Calculated properties

Within r²SCAN, In12Ir6Ba (R-3m) is found to have a per-atom electron population of the occupied In(5p) states of 2.0 and an indium 5p band centre (filled states only, Fermi level at zero) of -3.47 eV.
Au5Cr (Cmmm) was studied in r²SCAN, where its per-atom electron population of the occupied Cr(3d) states equals 5.0, its chromium 3d band centre (filled states only, Fermi level at zero) equals -1.49 eV, its per-atom electron population of the occupied Au(5d) states equals 9.7 and its gold 5d band centre (filled states only, Fermi level at zero) equals -4.49 eV.
C24H30CdN4O10S2 (C2) was studied in r²SCAN+rVV10, where its per-atom electron population of the occupied N(2p) states equals 4.0, its nitrogen 2p band centre (filled states only, valence band top at zero) equals -5.06 eV, its per-atom electron population of the occupied H(1s) states equals 0.7, its hydrogen 1s band centre (filled states only, valence band top at zero) equals -5.23 eV, its per-atom electron population of the occupied Cd(4d) states equals 10 and its cadmium 4d band centre (filled states only, valence band top at zero) equals -6.24 eV.
Within r²SCAN, Sn2Ag2Ba (P4/nmm) is found to have a per-atom electron population of the occupied Sn(5p) states of 3.3 and a tin 5p band centre (filled states only, Fermi level at zero) of -2.22 eV.
InAu6Cu (P4/mmm) was studied in r²SCAN, where its per-atom electron population of the occupied Cu(3d) states equals 9.8, its copper 3d band centre (filled states only, Fermi level at zero) equals -2.32 eV, its per-atom electron population of the occupied Au(5d) states equals 9.7, its gold 5d band centre (filled states only, Fermi level at zero) equals -4.72 eV, its per-atom electron population of the occupied In(5s) states equals 1.4 and its indium 5s band centre (filled states only, Fermi level at zero) equals -6.26 eV.
ScMnRu2C (P4/mmm) was studied in r²SCAN, where its per-atom electron population of the occupied C(2p) states equals 3.3 and its carbon 2p band centre (filled states only, Fermi level at zero) equals -5.28 eV.
NbW3P6O24 (P1) was studied in r²SCAN+U, where its per-atom electron population of the occupied O(2p) states equals 5.0 and its oxygen 2p band centre (filled states only, valence band top at zero) equals -5.56 eV.
Within r²SCAN+rVV10, La7IrI12 (R-3) is found to have a per-atom electron population of the occupied La(5d) states of 2.0, a per-atom electron population of the occupied La(4f) states of 0.2, a lanthanum 4f band centre (filled states only, valence band top at zero) of -2.82 eV, a per-atom electron population of the occupied Ir(5d) states of 7.7, an iridium 5d band centre (filled states only, valence band top at zero) of -3.03 eV and a per-atom electron population of the occupied I(5p) states of 5.3.
Within r²SCAN+U, Fe3Cm(BO3)4 (R32) is found to have a per-atom electron population of the occupied Fe(3d) states of 5.6, an iron 3d band centre (filled states only, valence band top at zero) of -5.88 eV, a per-atom curium 6d orbital population (occupied states) of 1.1, a centroid of the occupied Cm 6d PDOS (VBM set to zero) of -3.51 eV, a per-atom curium 5f orbital population (occupied states) of 7.1 and a centroid of the occupied Cm 5f PDOS (VBM set to zero) of -0.86 eV.
SnAuCu3 (P213) was studied in r²SCAN, where its per-atom electron population of the occupied Sn(5p) states equals 3.2 and its tin 5p band centre (filled states only, Fermi level at zero) equals -4.12 eV.
Within r²SCAN, Al5Sc4Sr (P4/mmm) is found to have a per-atom electron population of the occupied Sc(3d) states of 2.0, a scandium 3d band centre (filled states only, Fermi level at zero) of -1.84 eV, a per-atom electron population of the occupied Al(3p) states of 2.4 and an aluminum 3p band centre (filled states only, Fermi level at zero) of -2.42 eV.
Y3Rh (Pnma) was studied in r²SCAN, where its per-atom electron population of the occupied Y(4d) states equals 2.0, its yttrium 4d band centre (filled states only, Fermi level at zero) equals -1.52 eV, its per-atom electron population of the occupied Rh(4d) states equals 8.4 and its rhodium 4d band centre (filled states only, Fermi level at zero) equals -2.68 eV.